Simulation summary

r²SCAN predicts that K2NaLiS2 (Ibam) has a magnitude of CQ(Na) of 1.59 MHz, a highest nuclear quadrupole resonance frequency of sodium of 0.869 MHz, an EFG Vzz (Li) of -0.041 ×10²¹ V/m², a (Vxx − Vyy)/Vzz at the Li site of 0.28, a magnitude of CQ(Li) of 0.039 MHz and a highest nuclear quadrupole resonance frequency of lithium of 0.020 MHz.
r²SCAN+rVV10 gives C14H20Br3IN2 (C2/c) a magnitude of CQ(I) of 2667 MHz and a highest nuclear quadrupole resonance frequency of iodine of 800 MHz.
r²SCAN gives ZnAu7Ca2 (P-4m2) a magnitude of CQ(Zn) of 4.30 MHz and a highest nuclear quadrupole resonance frequency of zinc of 1.29 MHz.
r²SCAN+U gives Co2Bi2O7 (Fd-3m) a magnitude of CQ(Co) of 10.6 MHz and a highest nuclear quadrupole resonance frequency of cobalt of 2.28 MHz.